DFT results

When GeSb4Te7 (amorphous) is measured, the optical gap is 0.5 eV (film, optical transmission).
Task: estimate the HSE06 result for trigonal GeSb4Te7.
Answer: calculated band gap E_g 0.54 eV

Task: estimate the PBEsol result for TaZr3Ga2 (Fmm2).
Answer: cell volume per atom 18.8 A^3/atom

Experimentally, NbS2 (R3m) has a density of 4.4 g/cm³ (rhombohedral, 298 K).
Q: What does r²SCAN+D3(BJ) give for 3R-NbS2 (R3m)?
A: The density ρ is 4.472 g cm⁻³, the average nearest-neighbor distance is 2.472 Å and the average bond length from S to its 4 closest atoms is 2.631 Å.

Q: What does HSE06 give for SnRb2H6 (P-3m1, No. 164) (using the K2SnH6 cell parameters)?
A: The lowest q = 0 optical phonon frequency ν_opt (minus sign if imaginary) is 80.17 cm^-1.

Q: What does LDA give for Zn3Mg2Se4Te (R3m, No. 160)?
A: The electron band mass is 0.10 mₑ.

Experiment gives unstrained As2Te3 (monoclinic, C2/m) a band gap of 1.0 eV (0 K).
Task: estimate the HSE06+D3(BJ) result for monoclinic As2Te3 (-1.5% uniaxial deformation along [001]).
Answer: calculated band gap E_g 0.57 eV

Task: estimate the DD-PBE0 result for Rb4Br2IClF4 (Amm2, No. 38).
Answer: calculated band gap E_g 5.28 eV

Q: What does PBEsol give for MgSr2Sb2 (Cmc21, No. 36) (-2.4% strain along [001], no Poisson relaxation)?
A: The lowest q = 0 optical phonon frequency ν_opt (minus sign if imaginary) is 60.34 cm^-1.

Task: estimate the PET-OMAD-S (machine-learned potential) result for Mo2TiSiC2 (P63/mmc, No. 194) (remark: without LO-TO splitting).
Answer: highest Γ-point phonon frequency 689 cm^-1

Task: estimate the PET-OMAD-S (machine-learned potential) result for Hg2Cd3MgS6 (P3m1, No. 156).
Answer: B_0 59 GPa

Task: estimate the LC-ωPBE result for spinel Ga2ZnO4 (Fd-3m, No. 227) (-1.5% uniaxial deformation along [111]).
Answer: calculated band gap E_g 9.91 eV

When unstrained Ir (fcc, Fm-3m) is measured, the band gap is 0 eV (a metal, no gap).
Task: estimate the r²SCAN+rVV10 result for fcc Ir (+1.6% uniaxial deformation along [110]).
Answer: calculated band gap E_g 0.00 eV

Task: estimate the PBEsol result for GaAlNP (P1, No. 1) (+1.5% uniaxial deformation along [100]) (remark: without LO-TO splitting).
Answer: highest Γ-point phonon frequency 657 cm^-1

Q: What does vdW-DF2 give for K2SCl4 (I4/mmm, No. 139) (remark: without LO-TO splitting)?
A: The highest Γ-point phonon frequency is 227 cm^-1.

Task: estimate the LDA result for LiCdTeI (R3m).
Answer: lowest q = 0 optical phonon frequency ν_opt (minus sign if imaginary) 21.80 cm^-1

Q: What does r2SCAN give for Ga2Ag2S3Te (C2, No. 5)?
A: The calculated band gap E_g is 1.33 eV.